DFT results

Compound, System, Theory, Remark, Result
amorphous In-Ga-Zn oxide (In:Ga:Zn = 2:1:1), "O atom (of a hydroxyl; neighbours Zn at 2.06 Å (which has 5 O), Ga at 2.08 Å (5 O), In at 2.12 Å (6 O); H at 0.997 Å; 1.0 Å from the defect) at interstitial H (charge +1; as a hydroxyl; nearest metals Zn at 2.5 Å, Ga at 2.5 Å, In at 2.6 Å, Ga at 2.7 Å and In at 2.8 Å), 1 eV broadening, energy scale calibrated to ZnO's measured peak", r²SCAN with a full core hole, such values missed their lab check; a learned potential made the glass, O K-edge onset energy (σ = 0.25 Mb) 534.15 eV; centre of gravity of the oxygen K-edge X-ray absorption spectrum over 528–548 eV 539.58 eV; O K-edge XAS peak position (1st of 2 peaks) 537.5 eV; energy position of oxygen K-edge XANES peak 2 of 2 540.0 eV
amorphous InGaZnO₄ generated with a cooling rate of 270 K/ps, "O atom (neighbours Ga at 1.82 Å (which has 4 O), In at 2.14 Å (5 O), In at 2.20 Å (6 O)), defect-free, melt-quenched sample 4, broadened by 1 eV, energy scale aligned to the experimental peak of ZnO", r²SCAN with a full core hole, such values missed their lab check; a learned potential made the glass, O K-edge onset energy (σ = 0.25 Mb) 531.65 eV; centre of gravity of the oxygen K-edge X-ray absorption spectrum over 528–548 eV 538.54 eV; O K-edge XAS peak position (1st of 4 peaks) 533.4 eV; energy position of oxygen K-edge XANES peak 2 of 4 535.8 eV; O K-edge XAS peak energy E_peak (3rd of 4) 538.9 eV; O K-edge NEXAFS peak position (4th of 4) 547.2 eV
amorphous In-Ga-Zn oxide (In:Ga:Zn = 4:2:3), "O atom (neighbours Zn at 2.00 Å (which has 4 O), Zn at 2.04 Å (4 O), Zn at 2.05 Å (4 O), In at 2.11 Å (4 O)), defect-free, quenched sample 4, 1 eV broadening, energy scale calibrated to ZnO's measured peak", r²SCAN with a full core hole, such values missed their lab check; a learned potential made the glass, O K-edge onset energy (σ = 0.25 Mb) 531.55 eV; centre of gravity of the oxygen K-edge X-ray absorption spectrum over 528–548 eV 538.24 eV; O K-edge XAS peak position (1st of 2 peaks) 532.8 eV; energy position of oxygen K-edge XANES peak 2 of 2 537.8 eV
amorphous In-Zn oxide (In:Zn = 1:3), "O atom (neighbours Zn at 2.08 Å (which has 5 O), Zn at 2.09 Å (5 O), In at 2.10 Å (5 O), In at 2.12 Å (5 O)), defect-free, quenched sample 2, 1 eV broadening, energy scale calibrated to ZnO's measured peak", r²SCAN with half a core hole, such values missed their lab check; a learned potential made the glass, O K-edge onset energy (σ = 0.25 Mb) 530.85 eV; centre of gravity of the oxygen K-edge X-ray absorption spectrum over 528–548 eV 538.74 eV; O K-edge XAS peak position (1st of 2 peaks) 533.2 eV; energy position of oxygen K-edge XANES peak 2 of 2 539.6 eV
amorphous In-Ga-Zn oxide (In:Ga:Zn = 5:1:3), "O atom (neighbours Ga at 1.85 Å (which has 4 O), Zn at 1.97 Å (4 O), In at 2.11 Å (5 O), Zn at 2.46 Å (3 O); 3.19 Å from the defect) at an O vacancy (charge 0; the missing O was bonded to 2 In and 2 Zn; nearest metals Zn at 1.7 Å, Zn at 1.8 Å, In at 2.4 Å, In at 2.7 Å and Zn at 2.7 Å), 1 eV broadening, energy scale calibrated to ZnO's measured peak", r²SCAN with a full core hole, such values missed their lab check; a learned potential made the glass, O K-edge onset energy (σ = 0.25 Mb) 531.85 eV; centre of gravity of the oxygen K-edge X-ray absorption spectrum over 528–548 eV 538.40 eV; photon energy hν of the single maximum in the O K-edge photoabsorption cross-section 534.9 eV
"In-Ga-Zn oxide (amorphous, 1:1:2 metal atomic ratio)", "O atom (neighbours Zn at 1.97 Å (which has 4 O), Zn at 2.01 Å (3 O), Zn at 2.03 Å (4 O), In at 2.17 Å (6 O); 3.1 Å from the defect) at an O vacancy (charge 0; the missing O was bonded to 1 Ga and 2 Zn; nearest metals Ga at 1.5 Å, Zn at 1.6 Å, Zn at 2.0 Å, Zn at 3.5 Å and Zn at 3.6 Å), broadening width 1 eV, energies corrected to reproduce the experimental peak in ZnO", LAK with a full core hole on r²SCAN geometries, such values missed their lab check; a learned potential made the glass, O K-edge onset energy (σ = 0.25 Mb) 531.80 eV; centre of gravity of the oxygen K-edge X-ray absorption spectrum over 528–548 eV 538.42 eV; O K-edge XAS peak position (1st of 3 peaks) 534.1 eV; energy position of oxygen K-edge XANES peak 2 of 3 538.4 eV; O K-edge XAS peak energy E_peak (3rd of 3) 541.9 eV
"In-Ga-Zn oxide (amorphous, 1:2:1 metal atomic ratio)", "O atom (of a hydroxyl; neighbours Ga at 1.87 Å (which has 4 O), In at 2.13 Å (5 O); H at 1.001 Å; 1.0 Å from the defect) at interstitial H (charge +1; as a hydroxyl; nearest metals In at 2.5 Å, Ga at 2.5 Å, In at 2.6 Å, Ga at 3.0 Å and Ga at 3.0 Å), broadening width 1 eV, energies corrected to reproduce the experimental peak in ZnO", r²SCAN with a full core hole, such values missed their lab check; a learned potential made the glass; includes a lasting rearrangement of the glass, O K-edge onset energy (σ = 0.25 Mb) 533.61 eV; centre of gravity of the oxygen K-edge X-ray absorption spectrum over 528–548 eV 539.56 eV; O K-edge XAS peak position (1st of 2 peaks) 534.8 eV; energy position of oxygen K-edge XANES peak 2 of 2 538.3 eV
"In-Ga-Zn oxide (amorphous, 10:1:1 metal atomic ratio)", "O atom (of a hydroxyl; neighbours Zn at 2.13 Å (which has 5 O), In at 2.20 Å (6 O), In at 2.28 Å (5 O); H at 1.003 Å; 1.0 Å from the defect) at interstitial H (charge +1; as a hydroxyl; nearest metals Zn at 2.4 Å, In at 2.6 Å, Ga at 2.6 Å, In at 2.7 Å and In at 2.8 Å), broadening width 1 eV, energies corrected to reproduce the experimental peak in ZnO", r²SCAN with a full core hole, such values missed their lab check; a learned potential made the glass, O K-edge onset energy (σ = 0.25 Mb) 533.34 eV; centre of gravity of the oxygen K-edge X-ray absorption spectrum over 528–548 eV 539.31 eV; O K-edge XAS peak position (1st of 2 peaks) 535.2 eV; energy position of oxygen K-edge XANES peak 2 of 2 539.0 eV
amorphous indium-gallium oxide (1:1 In:Ga), "O atom (neighbours Ga at 1.97 Å (which has 5 O), In at 2.10 Å (5 O), In at 2.29 Å (5 O), In at 2.33 Å (5 O)), sample from quench run 1, no defects, structurally rearranged to lower energy, line broadening of 1 eV, absolute energy scale set by the measured peak of ZnO", LAK with a full core hole on r²SCAN geometries, such values missed their lab check; a learned potential made the glass, O K-edge onset energy (σ = 0.25 Mb) 531.70 eV; centre of gravity of the oxygen K-edge X-ray absorption spectrum over 528–548 eV 538.35 eV; O K-edge XAS peak position (1st of 4 peaks) 532.9 eV; energy position of oxygen K-edge XANES peak 2 of 4 534.9 eV; O K-edge XAS peak energy E_peak (3rd of 4) 537.0 eV; O K-edge NEXAFS peak position (4th of 4) 539.5 eV
amorphous In-Ga-Zn oxide (In:Ga:Zn = 4:1:1), "O atom (of a hydroxyl; neighbours In at 2.12 Å (which has 5 O), In at 2.21 Å (6 O), Zn at 2.36 Å (5 O); H at 0.984 Å; 0.98 Å from the defect) at interstitial H (charge +1; as a hydroxyl; nearest metals Ga at 2.5 Å, In at 2.5 Å, In at 2.5 Å, Zn at 2.7 Å and In at 3.3 Å), 1 eV broadening, energy scale calibrated to ZnO's measured peak", LAK with a full core hole on r²SCAN geometries, such values missed their lab check; a learned potential made the glass, O K-edge onset energy (σ = 0.25 Mb) 533.24 eV; centre of gravity of the oxygen K-edge X-ray absorption spectrum over 528–548 eV 539.34 eV; O K-edge XAS peak position (1st of 3 peaks) 534.8 eV; energy position of oxygen K-edge XANES peak 2 of 3 536.7 eV; O K-edge XAS peak energy E_peak (3rd of 3) 542.9 eV
"In-Ga-Zn oxide (amorphous, 2:1:2 metal atomic ratio)", "O atom (neighbours Ga at 1.85 Å (which has 4 O), Ga at 1.87 Å (4 O), Zn at 2.09 Å (3 O); 3.16 Å from the defect) at an O vacancy (charge 0; the missing O was bonded to 1 In, 1 Ga and 2 Zn; nearest metals Zn at 1.6 Å, Ga at 1.8 Å, Zn at 1.8 Å, In at 2.9 Å and Zn at 3.4 Å), broadening width 1 eV, energies corrected to reproduce the experimental peak in ZnO", r²SCAN with a full core hole, such values missed their lab check; a learned potential made the glass, O K-edge onset energy (σ = 0.25 Mb) 532.45 eV; centre of gravity of the oxygen K-edge X-ray absorption spectrum over 528–548 eV 538.43 eV; O K-edge XAS peak position (1st of 4 peaks) 534.1 eV; energy position of oxygen K-edge XANES peak 2 of 4 536.6 eV; O K-edge XAS peak energy E_peak (3rd of 4) 538.5 eV; O K-edge NEXAFS peak position (4th of 4) 543.8 eV
amorphous indium-zinc oxide (1:1 In:Zn), "O atom (neighbours Zn at 1.94 Å (which has 3 O), Zn at 2.03 Å (4 O), Zn at 2.04 Å (4 O), In at 2.10 Å (5 O); 1.7 Å from the defect) at an O vacancy (charge +2; the missing O was bonded to 1 In and 3 Zn; nearest metals Zn at 2.0 Å, Zn at 2.2 Å, Zn at 2.5 Å, In at 2.6 Å and Zn at 3.4 Å), broadening width 1 eV, energies corrected to reproduce the experimental peak in ZnO", r²SCAN with half a core hole, such values missed their lab check; a learned potential made the glass, O K-edge onset energy (σ = 0.25 Mb) 531.89 eV; centre of gravity of the oxygen K-edge X-ray absorption spectrum over 528–548 eV 538.68 eV; O K-edge XAS peak position (1st of 3 peaks) 534.4 eV; energy position of oxygen K-edge XANES peak 2 of 3 536.0 eV; O K-edge XAS peak energy E_peak (3rd of 3) 538.8 eV
"In-Ga-Zn oxide (amorphous, 5:1:6 metal atomic ratio)", "O atom (neighbours In at 2.07 Å (which has 5 O), In at 2.07 Å (5 O), In at 2.12 Å (5 O); 2.74 Å from the defect) at an O vacancy (charge +2; the missing O was bonded to 1 In, 1 Ga and 1 Zn; nearest metals Zn at 2.4 Å, Ga at 2.7 Å, In at 2.8 Å, Zn at 3.2 Å and Zn at 3.3 Å), broadening width 1 eV, energies corrected to reproduce the experimental peak in ZnO", r²SCAN with a full core hole, such values missed their lab check; a learned potential made the glass, O K-edge onset energy (σ = 0.25 Mb) 531.23 eV; centre of gravity of the oxygen K-edge X-ray absorption spectrum over 528–548 eV 538.25 eV; O K-edge XAS peak position (1st of 3 peaks) 533.0 eV; energy position of oxygen K-edge XANES peak 2 of 3 538.1 eV; O K-edge XAS peak energy E_peak (3rd of 3) 542.9 eV
"In-Ga-Zn oxide (amorphous, 3:1:2 metal atomic ratio)", "O atom (neighbours Ga at 1.85 Å (which has 5 O), Zn at 1.97 Å (4 O), Zn at 2.02 Å (4 O), In at 2.25 Å (4 O); 2.87 Å from the defect) at an O vacancy (charge 0; the missing O was bonded to 2 In and 1 Ga; nearest metals In at 1.5 Å, In at 1.6 Å, Ga at 2.9 Å, Ga at 3.1 Å and In at 3.4 Å), broadening width 1 eV, energies corrected to reproduce the experimental peak in ZnO", r²SCAN with a full core hole, such values missed their lab check; a learned potential made the glass; it may ionize in a larger cell; includes a lasting rearrangement of the glass, O K-edge onset energy (σ = 0.25 Mb) 531.93 eV; centre of gravity of the oxygen K-edge X-ray absorption spectrum over 528–548 eV 539.02 eV; O K-edge XAS peak position (1st of 3 peaks) 535.4 eV; energy position of oxygen K-edge XANES peak 2 of 3 540.3 eV; O K-edge XAS peak energy E_peak (3rd of 3) 543.3 eV
amorphous Ga2O3, "O atom (neighbours Ga at 1.85 Å (which has 4 O), Ga at 1.97 Å (5 O), Ga at 2.13 Å (6 O)), defect-free, quenched sample 3, 1 eV broadening, energy scale calibrated to ZnO's measured peak", r²SCAN with a full core hole, such values missed their lab check; a learned potential made the glass, O K-edge onset energy (σ = 0.25 Mb) 532.64 eV; centre of gravity of the oxygen K-edge X-ray absorption spectrum over 528–548 eV 538.50 eV; O K-edge XAS peak position (1st of 2 peaks) 534.6 eV; energy position of oxygen K-edge XANES peak 2 of 2 538.4 eV
"In-Ga-Zn oxide (amorphous, 3:1:1 metal atomic ratio)", "O atom (neighbours Zn at 1.96 Å (which has 4 O), Zn at 2.01 Å (4 O), Zn at 2.03 Å (4 O), Zn at 2.05 Å (4 O)), defect-free, melt-quenched sample 4, broadened by 1 eV, energy scale aligned to the experimental peak of ZnO", r²SCAN with half a core hole, such values missed their lab check; a learned potential made the glass, O K-edge onset energy (σ = 0.25 Mb) 532.44 eV; centre of gravity of the oxygen K-edge X-ray absorption spectrum over 528–548 eV 538.55 eV; O K-edge XAS peak position (1st of 2 peaks) 535.1 eV; energy position of oxygen K-edge XANES peak 2 of 2 544.8 eV